Task: estimate the LAK on r2SCAN geometries result for an In atom (bonded to 5 O; to 6 O without the defect; 2.42 Å from the defect) at an O vacancy (charge +2; the missing O was bonded to 2 In and 1 Zn; nearest metals Zn at 2.2 Å, In at 2.3 Å, In at 2.4 Å, Zn at 2.7 Å and In at 3.0 Å) in amorphous In-Ga-Zn oxide (In:Ga:Zn = 3:1:2) (remark: such values missed their lab check, which had only other elements; a learned potential made the glass; includes a lasting rearrangement of the glass).
Answer: ¹¹⁵In nuclear quadrupole coupling constant (C_Q) 239 MHz

Q: What does HSE06 on r2SCAN geometries give for an In atom (with a share of the trapped electrons; neighbours O at 2.08, 2.16, 2.24 and 2.35 Å; nearest metal Ga at 2.70 Å; 2.13 Å from the defect) at an O vacancy with one H 3.8 Å away (charge -1; as H on metal; the missing O was bonded to 3 Ga; the metals nearest to the vacant site are Ga at 1.4 Å, In at 2.1 Å, Zn at 2.4 Å, Ga at 3.3 Å and Ga at 3.4 Å) in amorphous oxide with a metal composition of In:Ga:Zn = 1:3:2 (remark: such values missed their lab check, which had only other elements; a learned potential made the glass; metals trap two of the electrons, and in HSE06 such forms are almost never as stable as charge +1)?
A: The ¹¹⁵In nuclear quadrupole coupling constant (C_Q) is -277 MHz and the ηQ is 0.32.

Task: estimate the HSE06 on r2SCAN geometries result for an In atom (bonded to 5 O at 2.07 to 2.26 Å) in glassy In2O3 (defect-free quenched configuration #5) (remark: such values missed their lab check, which had only other elements; a learned potential made the glass).
Answer: ¹¹⁵In nuclear quadrupole coupling constant (C_Q) 286 MHz

Q: What does DFT-r2SCAN give for an In atom (bonded to 6 O; 3.96 Å from the defect) at an O vacancy (charge +2; the missing O was bonded to 4 In; nearest metals In at 2.4 Å, In at 2.5 Å, In at 2.5 Å, In at 2.7 Å and Zn at 3.5 Å) in amorphous oxide of In and Zn in the atomic ratio 2:1 (remark: such values missed their lab check, which had only other elements; a learned potential made the glass)?
A: The ¹¹⁵In nuclear quadrupole coupling constant (C_Q) is 94 MHz and the ηQ is 0.59.

Q: What does HSE06 on r2SCAN geometries give for an In atom (bonded to 4 O; 3.26 Å from the defect) at an O vacancy holding two H (charge +2; as one H on metal and a hydroxyl; the missing O was bonded to 2 In and 2 Ga; nearest metals Ga at 1.8 Å, In at 2.4 Å, Ga at 2.4 Å, In at 2.4 Å and Ga at 3.4 Å) in amorphous oxide of In and Ga in the atomic ratio 3:1 (remark: such values missed their lab check, which had only other elements; a learned potential made the glass)?
A: The ¹¹⁵In nuclear quadrupole coupling constant (C_Q) is 164 MHz.

Q: What does DFT-r2SCAN give for an In atom (bonded to 6 O at 2.10 to 2.58 Å) in amorphous oxide with a metal composition of In:Ga:Zn = 2:1:2 (defect-free quenched configuration #6) (remark: such values missed their lab check, which had only other elements; a learned potential made the glass)?
A: The ¹¹⁵In nuclear quadrupole coupling constant (C_Q) is 159 MHz and the ηQ is 0.56.

Task: estimate the HSE06 on r2SCAN geometries result for an In atom (bonded to 4 O; 3.86 Å from the defect) at interstitial H (charge -1; as a hydroxyl; nearest metals Zn at 2.6 Å, Ga at 2.7 Å, In at 2.7 Å, In at 2.7 Å and Zn at 3.1 Å) in amorphous oxide with a metal composition of In:Ga:Zn = 2:1:1 (remark: such values missed their lab check, which had only other elements; a learned potential made the glass; it may ionize in a larger cell; metals trap two of the electrons, and in HSE06 such forms are almost never as stable as charge +1).
Answer: ¹¹⁵In nuclear quadrupole coupling constant (C_Q) 166 MHz

Task: estimate the LAK on r2SCAN geometries result for an In atom (bonded to 5 O; 3.22 Å from the defect) at an O vacancy (charge 0; the missing O was bonded to 3 In; nearest metals In at 1.7 Å, In at 2.0 Å, In at 2.2 Å, In at 3.2 Å and In at 3.3 Å) in amorphous In-Ga oxide (In:Ga = 2:1) (remark: such values missed their lab check, which had only other elements; a learned potential made the glass).
Answer: ¹¹⁵In nuclear quadrupole coupling constant (C_Q) 398 MHz

Q: What does HSE06 on r2SCAN geometries give for an In atom (bonded to 6 O; 2.97 Å from the defect) at interstitial H (charge +1; as a hydroxyl; nearest metals Zn at 2.4 Å, In at 2.6 Å, In at 2.7 Å, In at 2.8 Å and Zn at 2.8 Å) in amorphous oxide of In and Zn in the atomic ratio 5:1 (remark: such values missed their lab check, which had only other elements; a learned potential made the glass; the sign means little, as η is near 1)?
A: The ¹¹⁵In nuclear quadrupole coupling constant (C_Q) is 117 MHz.

Task: estimate the DFT-r2SCAN result for an In atom (bonded to 6 O at 2.05 to 2.38 Å) in amorphous oxide with a metal composition of In:Ga:Zn = 2:1:3 (defect-free quenched configuration #7) (remark: such values missed their lab check, which had only other elements; a learned potential made the glass; the sign means little, as η is near 1).
Answer: ¹¹⁵In nuclear quadrupole coupling constant (C_Q) -133 MHz and ηQ 0.99

Task: estimate the DFT-r2SCAN result for an In atom (bonded to 5 O; 3.31 Å from the defect) at an O vacancy (charge +2; the missing O was bonded to 4 In; nearest metals In at 2.3 Å, In at 2.4 Å, In at 2.4 Å, Zn at 2.8 Å and In at 3.3 Å) in amorphous oxide with a metal composition of In:Ga:Zn = 1:1:2 (remark: such values missed their lab check, which had only other elements; a learned potential made the glass; includes a lasting rearrangement of the glass).
Answer: ¹¹⁵In nuclear quadrupole coupling constant (C_Q) -166 MHz and ηQ 0.53

Q: What does HSE06 on r2SCAN geometries give for an In atom (bonded to 5 O at 2.07 to 2.31 Å) in amorphous oxide with a metal composition of In:Ga:Zn = 10:1:1 (defect-free quenched configuration #7) (remark: such values missed their lab check, which had only other elements; a learned potential made the glass)?
A: The ¹¹⁵In nuclear quadrupole coupling constant (C_Q) is -183 MHz.

Task: estimate the DFT-r2SCAN result for an In atom (with a share of the trapped electrons; neighbours O at 2.09, 2.12, 2.14 and 2.60 Å; nearest metal Ga at 2.54 Å; 3.17 Å from the defect) at interstitial H (charge -1; as a hydroxyl; nearest metals Ga at 2.5 Å, In at 2.7 Å, Ga at 3.1 Å, In at 3.2 Å and Ga at 3.2 Å) in amorphous oxide of In and Ga in the atomic ratio 1:2 (remark: such values missed their lab check, which had only other elements; a learned potential made the glass; the structure isn't a minimum in HSE06; metals trap two of the electrons, and in HSE06 such forms are almost never as stable as charge +1; includes a lasting rearrangement of the glass).
Answer: ¹¹⁵In nuclear quadrupole coupling constant (C_Q) 293 MHz and ηQ 0.51

Q: What does DFT-r2SCAN give for an In atom (neighbours O at 2.06, 2.08, 2.11, 2.18 and 2.18 Å; nearest metal Zn at 3.24 Å; 2.16 Å from the defect) at an O vacancy (charge +2; the missing O was bonded to 2 In and 2 Ga; nearest metals In at 2.2 Å, Ga at 2.3 Å, Ga at 2.4 Å, In at 2.7 Å and Ga at 3.3 Å) in amorphous InGaZnO4 (remark: such values missed their lab check, which had only other elements; a learned potential made the glass)?
A: The ¹¹⁵In nuclear quadrupole coupling constant (C_Q) is 203 MHz and the ηQ is 0.87.

Task: estimate the HSE06 on r2SCAN geometries result for an In atom (bonded to 5 O; to 6 O without the defect; 2.68 Å from the defect) at an O vacancy with one H 2.5 Å away (charge -1; as H on metal; the missing O was bonded to 3 In and 1 Zn; the metals nearest to the vacant site are In at 1.6 Å, In at 1.8 Å, Zn at 2.7 Å, In at 2.7 Å and In at 3.3 Å) in amorphous oxide with a metal composition of In:Ga:Zn = 5:1:3 (remark: such values missed their lab check, which had only other elements; a learned potential made the glass; metals trap two of the electrons, and in HSE06 such forms are almost never as stable as charge +1).
Answer: ¹¹⁵In nuclear quadrupole coupling constant (C_Q) -251 MHz

Task: estimate the DFT-r2SCAN result for an In atom (with a share of the trapped electrons; neighbours O at 2.06, 2.13 and 2.15 Å; nearest metal In at 2.84 Å; 3.14 Å from the defect) at interstitial H (charge -1; as a hydroxyl; nearest metals Zn at 2.5 Å, Zn at 2.6 Å, In at 2.7 Å, In at 2.8 Å and In at 3.1 Å) in amorphous In-Ga-Zn oxide (In:Ga:Zn = 1:3:6) (remark: such values missed their lab check, which had only other elements; a learned potential made the glass; metals trap two of the electrons, and in HSE06 such forms are almost never as stable as charge +1).
Answer: ¹¹⁵In nuclear quadrupole coupling constant (C_Q) 325 MHz and ηQ 0.13